{"compound": "Au4 Ba1 Ga1 In2", "space_group": "R-3m, no. 166", "method": "DFT-r2SCAN", "electrons per atom (filled shells, Ba 5p)": 6.0, "band centre from the Fermi level (filled shells, Ba 5p) [eV]": -13.74, "electrons per atom (filled shells, Au 5d)": 9.7, "band centre from the Fermi level (filled shells, Au 5d) [eV]": -4.80, "electrons per atom (filled shells, In 5s)": 1.5, "band centre from the Fermi level (filled shells, In 5s) [eV]": -5.38}
{"compound": "Ba2CuAl7", "space_group": "P-4m2", "method": "DFT-r2SCAN", "electrons per atom (filled shells, Ba 5p)": 5.9, "band centre from the Fermi level (filled shells, Ba 5p) [eV]": -13.28, "electrons per atom (filled shells, Cu 3d)": 9.8, "band centre from the Fermi level (filled shells, Cu 3d) [eV]": -2.87, "electrons per atom (filled shells, Al 3p)": 2.4, "band centre from the Fermi level (filled shells, Al 3p) [eV]": -2.63}
{"compound": "Mn1 O6 Sr2 W1", "space_group": "C2/m, no. 12", "method": "r²SCAN+U", "electrons per atom (filled shells, Mn 3d)": 5.2, "band centre from the valence band top (filled shells, Mn 3d) [eV]": -2.26, "electrons per atom (filled shells, W 5d)": 3.0, "band centre from the valence band top (filled shells, W 5d) [eV]": -5.56, "electrons per atom (filled shells, O 2p)": 5.1, "band centre from the valence band top (filled shells, O 2p) [eV]": -3.57}
{"compound": "Rb3PaPo4", "space_group": "Cmmm", "method": "r²SCAN+rVV10", "electrons per atom (filled shells, Po 6p)": 4.6, "band centre from the valence band top (filled shells, Po 6p) [eV]": -1.44}
{"compound": "C1 Hf1 Sb1 Zr1", "space_group": "P-6m2, no. 187", "method": "DFT-r2SCAN", "electrons per atom (filled shells, Hf 5d)": 3.0, "electrons per atom (filled shells, Zr 4d)": 3.0, "band centre from the Fermi level (filled shells, Zr 4d) [eV]": -2.84, "electrons per atom (filled shells, C 2p)": 3.3, "band centre from the Fermi level (filled shells, C 2p) [eV]": -3.52, "electrons per atom (filled shells, Sb 5s)": 1.6}
{"compound": "CaY2HfN4", "space_group": "P2/m", "method": "DFT-r2SCAN", "electrons per atom (filled shells, Y 4d)": 1.5, "band centre from the Fermi level (filled shells, Y 4d) [eV]": -2.46, "electrons per atom (filled shells, Hf 5d)": 2.0, "band centre from the Fermi level (filled shells, Hf 5d) [eV]": -2.85, "electrons per atom (filled shells, N 2p)": 4.3, "band centre from the Fermi level (filled shells, N 2p) [eV]": -2.25}
{"compound": "Ga1 Nb3 Si1", "space_group": "Cmmm, no. 65", "method": "DFT-r2SCAN", "electrons per atom (filled shells, Si 3p)": 2.7, "band centre from the Fermi level (filled shells, Si 3p) [eV]": -4.00}
{"compound": "K1 O8 P2 W1", "space_group": "P2_1/c, no. 14", "method": "r²SCAN+U", "electrons per atom (filled shells, O 2p)": 5.0, "band centre from the valence band top (filled shells, O 2p) [eV]": -4.48}
{"compound": "MgPt4Ga2Al", "space_group": "R-3m", "method": "DFT-r2SCAN", "electrons per atom (filled shells, Pt 5d)": 9.1, "band centre from the Fermi level (filled shells, Pt 5d) [eV]": -3.95, "electrons per atom (filled shells, Ga 4s)": 1.2, "band centre from the Fermi level (filled shells, Ga 4s) [eV]": -7.86, "electrons per atom (filled shells, Ga 4p)": 2.5, "band centre from the Fermi level (filled shells, Ga 4p) [eV]": -4.44}
{"compound": "Ag1 Cl6 Li1 Rh1", "space_group": "P-31c, no. 163", "method": "DFT-r2SCAN", "electrons per atom (filled shells, Ag 4d)": 9.7, "band centre from the Fermi level (filled shells, Ag 4d) [eV]": -2.43, "electrons per atom (filled shells, Rh 4d)": 7.5, "band centre from the Fermi level (filled shells, Rh 4d) [eV]": -2.66, "electrons per atom (filled shells, Cl 3p)": 5.4, "band centre from the Fermi level (filled shells, Cl 3p) [eV]": -2.52}
{"compound": "Ag2 Sc3 Sn4", "space_group": "C2/m, no. 12", "method": "DFT-r2SCAN", "electrons per atom (filled shells, Sn 5p)": 3.1, "band centre from the Fermi level (filled shells, Sn 5p) [eV]": -2.41}
{"compound": "Ba8 In2 Ni1", "space_group": "C2/m, no. 12", "method": "DFT-r2SCAN", "electrons per atom (filled shells, Ba 5p)": 6.0, "band centre from the Fermi level (filled shells, Ba 5p) [eV]": -14.50, "electrons per atom (filled shells, Ni 3d)": 9.2, "band centre from the Fermi level (filled shells, Ni 3d) [eV]": -1.48, "electrons per atom (filled shells, In 5s)": 1.7, "band centre from the Fermi level (filled shells, In 5s) [eV]": -4.96}
{"compound": "C10H10Fe2O6Se2Sn", "space_group": "P-1, no. 2", "method": "r²SCAN+rVV10", "electrons per atom (filled shells, Se 4p)": 4.1, "band centre from the valence band top (filled shells, Se 4p) [eV]": -2.38}
{"compound": "Cs1 Hg1 K1 O2", "space_group": "I4mm, no. 107", "method": "DFT-r2SCAN", "electrons per atom (filled shells, Cs 5p)": 5.9, "band centre from the valence band top (filled shells, Cs 5p) [eV]": -7.38, "electrons per atom (filled shells, K 3p)": 6.0, "band centre from the valence band top (filled shells, K 3p) [eV]": -13.34, "electrons per atom (filled shells, Hg 5d)": 9.6, "band centre from the valence band top (filled shells, Hg 5d) [eV]": -6.49}
{"compound": "As3 Ge3 Na1", "space_group": "Pmc2_1, no. 26", "method": "r²SCAN+rVV10", "electrons per atom (filled shells, Ge 4s)": 1.5, "band centre from the valence band top (filled shells, Ge 4s) [eV]": -8.25, "electrons per atom (filled shells, Ge 4p)": 2.5, "electrons per atom (filled shells, As 4s)": 1.6, "band centre from the valence band top (filled shells, As 4s) [eV]": -10.50, "electrons per atom (filled shells, As 4p)": 3.6}
{"compound": "C4H8AgBF4S2", "space_group": "P-1, no. 2", "method": "r²SCAN+rVV10", "electrons per atom (filled shells, Ag 4d)": 9.8, "band centre from the valence band top (filled shells, Ag 4d) [eV]": -3.00, "electrons per atom (filled shells, B 2p)": 0.8, "band centre from the valence band top (filled shells, B 2p) [eV]": -7.16, "electrons per atom (filled shells, C 2p)": 3.1, "band centre from the valence band top (filled shells, C 2p) [eV]": -5.66}
{"compound": "Ag1 F6 Ge1", "space_group": "P-1, no. 2", "method": "DFT-r2SCAN", "electrons per atom (filled shells, F 2p)": 5.6, "band centre from the valence band top (filled shells, F 2p) [eV]": -2.88}
{"compound": "FrCuHfSe3", "space_group": "P21/m", "method": "r²SCAN+rVV10", "electrons per atom (filled shells, Cu 3d)": 9.7, "band centre from the valence band top (filled shells, Cu 3d) [eV]": -2.39, "electrons per atom (filled shells, Hf 5d)": 2.7, "electrons per atom (filled shells, Se 4p)": 4.8, "band centre from the valence band top (filled shells, Se 4p) [eV]": -3.28}
{"compound": "La6 O8 Se1", "space_group": "R-3, no. 148", "method": "DFT-r2SCAN", "electrons per atom (filled shells, La 5d)": 1.2, "band centre from the valence band top (filled shells, La 5d) [eV]": -2.02, "electrons per atom (filled shells, La 4f)": 0.2, "band centre from the valence band top (filled shells, La 4f) [eV]": -1.18, "electrons per atom (filled shells, O 2p)": 4.8, "band centre from the valence band top (filled shells, O 2p) [eV]": -1.55}
{"compound": "Cs2 O6 Rb3 Re1", "space_group": "C2/m, no. 12", "method": "DFT-r2SCAN", "electrons per atom (filled shells, O 2p)": 5.1, "band centre from the valence band top (filled shells, O 2p) [eV]": -1.60}
{"compound": "La3RuSn2", "space_group": "Pnma", "method": "DFT-r2SCAN", "electrons per atom (filled shells, La 5d)": 2.1, "band centre from the Fermi level (filled shells, La 5d) [eV]": -1.69, "electrons per atom (filled shells, La 4f)": 0.2, "band centre from the Fermi level (filled shells, La 4f) [eV]": -1.23, "electrons per atom (filled shells, Ru 4d)": 7.4, "band centre from the Fermi level (filled shells, Ru 4d) [eV]": -1.71}
{"compound": "K3 Np1 O6 Rb2", "space_group": "C2/m, no. 12", "method": "DFT-r2SCAN", "electrons per atom (filled shells, Rb 4p)": 5.9, "band centre from the valence band top (filled shells, Rb 4p) [eV]": -9.49, "electrons per atom (filled shells, K 3p)": 6.0, "band centre from the valence band top (filled shells, K 3p) [eV]": -12.54, "electrons per atom (filled shells, Np 6d)": 1.8, "band centre from the valence band top (filled shells, Np 6d) [eV]": -2.53}
{"compound": "Mg2Ni5Si4", "space_group": "Fmmm", "method": "DFT-r2SCAN", "electrons per atom (filled shells, Ni 3d)": 8.9, "band centre from the Fermi level (filled shells, Ni 3d) [eV]": -2.61, "electrons per atom (filled shells, Si 3p)": 3.2, "band centre from the Fermi level (filled shells, Si 3p) [eV]": -4.46}
{"compound": "As2 Ba2 Mn3 O2", "space_group": "I4/mmm, no. 139", "method": "DFT-r2SCAN", "electrons per atom (filled shells, Ba 5p)": 5.9, "band centre from the Fermi level (filled shells, Ba 5p) [eV]": -13.87, "electrons per atom (filled shells, Mn 3d)": 5.4, "band centre from the Fermi level (filled shells, Mn 3d) [eV]": -4.06, "electrons per atom (filled shells, As 4s)": 1.7, "band centre from the Fermi level (filled shells, As 4s) [eV]": -11.69}
{"compound": "Hf2TiBi2", "space_group": "Cmc21", "method": "DFT-r2SCAN", "electrons per atom (filled shells, Bi 6p)": 3.6, "band centre from the Fermi level (filled shells, Bi 6p) [eV]": -3.47}
{"compound": "C11H13NO3", "space_group": "P-1, no. 2", "method": "r²SCAN+rVV10", "electrons per atom (filled shells, N 2p)": 3.8, "band centre from the valence band top (filled shells, N 2p) [eV]": -5.65}
{"compound": "In1 Pd1 Rh1 Ti1", "space_group": "I-4m2, no. 119", "method": "DFT-r2SCAN", "electrons per atom (filled shells, Ti 3d)": 2.7, "band centre from the Fermi level (filled shells, Ti 3d) [eV]": -2.35, "electrons per atom (filled shells, Rh 4d)": 8.4, "band centre from the Fermi level (filled shells, Rh 4d) [eV]": -2.84, "electrons per atom (filled shells, Pd 4d)": 9.2, "band centre from the Fermi level (filled shells, Pd 4d) [eV]": -3.94}
{"compound": "La2 O5 Ra1 Zn1", "space_group": "I4/mcm, no. 140", "method": "DFT-r2SCAN", "electrons per atom (filled shells, La 5d)": 1.2, "band centre from the valence band top (filled shells, La 5d) [eV]": -2.21, "electrons per atom (filled shells, La 4f)": 0.2, "band centre from the valence band top (filled shells, La 4f) [eV]": -1.34, "electrons per atom (filled shells, Zn 3d)": 9.9, "band centre from the valence band top (filled shells, Zn 3d) [eV]": -4.96}
{"compound": "Dy2 Se3", "space_group": "Pnma, no. 62", "method": "DFT-r2SCAN", "electrons per atom (filled shells, Dy 5d)": 1.9, "electrons per atom (filled shells, Se 4p)": 4.7, "band centre from the valence band top (filled shells, Se 4p) [eV]": -2.44}
{"compound": "C14H24N2O16S2", "space_group": "P-1", "method": "r²SCAN+rVV10", "electrons per atom (filled shells, N 2p)": 3.8, "band centre from the valence band top (filled shells, N 2p) [eV]": -8.23, "electrons per atom (filled shells, S 3p)": 1.5, "band centre from the valence band top (filled shells, S 3p) [eV]": -7.00}
{"compound": "Ti2NbIn", "space_group": "Cmcm", "method": "DFT-r2SCAN", "electrons per atom (filled shells, In 5p)": 2.6, "band centre from the Fermi level (filled shells, In 5p) [eV]": -2.31}
{"compound": "B2 O6 Ra2 Yb1", "space_group": "C2/m, no. 12", "method": "DFT-r2SCAN", "electrons per atom (filled shells, O 2p)": 5.0, "band centre from the Fermi level (filled shells, O 2p) [eV]": -6.87}